* In2GaAs3 (P3m1), (11-20) surface plane, thickness t = 10.7 Å: PBE nearest-neighbor distance averaged over all atoms 2.570 Å, geometric slab thickness excluding atomic radii 9.271 Å, minimum atomic pair distance r_min 2.465 Å
* Ir2P (Fm-3m), (111) surface plane, thickness t = 6.5 Å: PBE nearest-neighbor distance averaged over all atoms 2.380 Å, geometric slab thickness excluding atomic radii 4.590 Å, minimum atomic pair distance r_min 2.379 Å
* MgCdS2, (11-20) film, about 8 Å thick ({110} on the underlying cubic axes), with Se for the outermost S: PBEsol nearest-neighbor distance averaged over all atoms 2.461 Å, thickness t measured between outermost atomic centres 6.968 Å, distance from a substituent to the closest unsubstituted atom of the slab 2.487 Å
* LiCaGaAs2 (P3m1), (11-20) surface plane, thickness t = 6.2 Å: PBEsol nearest-neighbor distance averaged over all atoms 2.548 Å, geometric slab thickness excluding atomic radii 4.658 Å, minimum atomic pair distance r_min 2.359 Å